{"formula": "the reaction Mo(cyclo[C(CHCH3)CHCHCHCH])* → Mo* + cyclo[C(CHCH3)CHCHCHCH]* on Mo(110)", "xc": "harmonic transition-state theory on rev-vdW-DF2", "remark": "this method missed its lab check on barriers; the barrier may be far too high, as the path may not begin at the reactant's lowest pose", "log10(kf/s⁻¹) at 200 °C": 8.6, "log10(kf/s⁻¹) at 300 °C": 9.4, "log10(kf/s⁻¹) at 400 °C": 10.0, "log10 of the backward rate constant in site⁻¹ s⁻¹ at 300 °C and unit coverages": 8.8}
{"formula": "cyclo[CCCH2CH2CCHCH2CH2]_ads → cyclo[CCCH2CH2CHCCH2CH]_ads + H_ads at the iridium (211) surface", "xc": "harmonic transition-state theory on rev-vdW-DF2", "remark": "this method missed its lab check on barriers", "log10(kf/s⁻¹) at 200 °C": 6.5, "log10(kf/s⁻¹) at 300 °C": 7.6, "log10(kf/s⁻¹) at 400 °C": 8.5, "log10 of the backward rate constant in site⁻¹ s⁻¹ at 300 °C and unit coverages": 4.2}
{"formula": "reaction Ru(Me-amd)2(CO)* → Ru(Me-amd)(CO)* + Me-amd* on Ru(10-11)", "case": "Me-amd: N,N'-dimethylacetamidinate", "xc": "harmonic transition-state theory on RPBE//rev-vdW-DF2", "log10(kf/s⁻¹) at 200 °C": 9.7, "log10(kf/s⁻¹) at 300 °C": 10.4, "log10(kf/s⁻¹) at 400 °C": 11.0}
{"formula": "Al(CH3)3* → Al(CH3)2* + CH3* on Rh(111)", "xc": "harmonic transition-state theory on optB88-vdW//rev-vdW-DF2", "remark": "the same calculation in rev-vdW-DF2 missed its lab check on barriers", "log10(kf/s⁻¹) at 200 °C": 12.2, "log10(kf/s⁻¹) at 300 °C": 12.2, "log10(kf/s⁻¹) at 400 °C": 12.2, "log10 of the backward rate constant in site⁻¹ s⁻¹ at 300 °C and unit coverages": 10.3, "common logarithm of the reaction probability per molecule striking the surface from the gas at 300 °C": 0.0}
{"formula": "MoSi2(10-11) surface reaction SiClF3* → SiClF2* + F* (hexagonal crystal structure, Si-terminated slab)", "xc": "harmonic transition-state theory on optB88-vdW//rev-vdW-DF2", "remark": "the same calculation in rev-vdW-DF2 missed its lab check on barriers", "log10(kf/s⁻¹) at 200 °C": 2.1, "log10(kf/s⁻¹) at 300 °C": 3.8, "log10(kf/s⁻¹) at 400 °C": 5.0, "log10 of the backward rate constant in site⁻¹ s⁻¹ at 300 °C and unit coverages": 1.9, "common logarithm of the reaction probability per molecule striking the surface from the gas at 300 °C": -9.0}
{"formula": "dissociation of adsorbed NiF2 into adsorbed NiF and F on the Ni/Si-terminated NiSi(111) surface", "xc": "harmonic transition-state theory on optB88-vdW//rev-vdW-DF2", "remark": "the same calculation in rev-vdW-DF2 missed its lab check on barriers; the saddle has no imaginary mode on a rigid slab; the surface itself rearranges; the barrier may be too low, as DFT didn't follow the whole path", "log10(kf/s⁻¹) at 200 °C": 12.0, "log10(kf/s⁻¹) at 300 °C": 12.1, "log10(kf/s⁻¹) at 400 °C": 12.2}
{"formula": "decomposition of surface-bound SiN to N* and Si* on Si-terminated CoSi2 (111)", "xc": "harmonic transition-state theory on r2SCAN+rVV10//rev-vdW-DF2", "remark": "the same calculation in rev-vdW-DF2 missed its lab check on barriers; the surface itself rearranges", "log10(kf/s⁻¹) at 200 °C": -3.4, "log10(kf/s⁻¹) at 300 °C": -0.6, "log10(kf/s⁻¹) at 400 °C": 1.4, "log10 of the backward rate constant in site⁻¹ s⁻¹ at 300 °C and unit coverages": 5.6}